Simulation summary

compound & space group & theory & remark & result \\
\hline
La2NOCl & P3m1 & SevenNet-l3i5 (machine-learned potential) & - & elastic constant C44 14.61 GPa; Poisson's ratio from the Hill-averaged bulk and shear moduli 0.341; longitudinal sound velocity vl (polycrystalline) 3.909 km s⁻¹; shear sound speed (polycrystalline) 1.922 km s⁻¹; Debye temperature (elastic) 230.6 K \\
Ba6SbP5 & P31m & PET-OMat-S (machine-learned potential) & - & elastic constant C44 15.56 GPa; Poisson's ratio from the Hill-averaged bulk and shear moduli 0.316; longitudinal sound velocity vl (polycrystalline) 3.436 km s⁻¹; shear sound speed (polycrystalline) 1.781 km s⁻¹; Debye temperature (elastic) 180.3 K \\
WRu5Si4 & P4/mmm & DFT (PBEsol) & - & elastic constant C44 92.54 GPa; Poisson's ratio from the Hill-averaged bulk and shear moduli 0.313; longitudinal sound velocity vl (polycrystalline) 6.599 km s⁻¹; shear sound speed (polycrystalline) 3.443 km s⁻¹; Debye temperature (elastic) 491.3 K \\
ZrCo5 & F-43m & DFT (r2SCAN) & - & elastic constant C44 92.55 GPa; max. atomic spin moment ms 1.885 μ_B; Poisson's ratio from the Hill-averaged bulk and shear moduli 0.345; longitudinal sound velocity vl (polycrystalline) 5.540 km s⁻¹; shear sound speed (polycrystalline) 2.696 km s⁻¹; Debye temperature (elastic) 387.2 K \\
Ga7N2P3As2 & R3m & PET-OMAD-S (machine-learned potential) & - & elastic constant C44 39.55 GPa; Poisson's ratio from the Hill-averaged bulk and shear moduli 0.287; hardness (Vickers, empirical estimate) 6.483 GPa; longitudinal sound velocity vl (polycrystalline) 5.385 km s⁻¹; shear sound speed (polycrystalline) 2.944 km s⁻¹; Debye temperature (elastic) 371.8 K \\
Hf2InO & P6_3/mmc & SevenNet-0 (machine-learned potential) & doubtful: it relaxed to a cell whose proportions differ from the given one's by over 8% & elastic constant C44 54.28 GPa; Poisson's ratio from the Hill-averaged bulk and shear moduli 0.402; longitudinal sound velocity vl (polycrystalline) 4.141 km s⁻¹; shear sound speed (polycrystalline) 1.680 km s⁻¹; Debye temperature (elastic) 222.3 K \\
VNb3Mo3Al & R3 & MACE-MPA-0 (machine-learned potential) & - & elastic constant C44 95.59 GPa; Poisson's ratio from the Hill-averaged bulk and shear moduli 0.336; longitudinal sound velocity vl (polycrystalline) 5.863 km s⁻¹; shear sound speed (polycrystalline) 2.915 km s⁻¹; Debye temperature (elastic) 382.4 K \\
Cu2GaScO4 & P-3m1 & SevenNet-l3i5 (machine-learned potential) & - & elastic constant C44 24.88 GPa; Poisson's ratio from the Hill-averaged bulk and shear moduli 0.353; longitudinal sound velocity vl (polycrystalline) 6.322 km s⁻¹; shear sound speed (polycrystalline) 3.010 km s⁻¹; Debye temperature (elastic) 438.1 K \\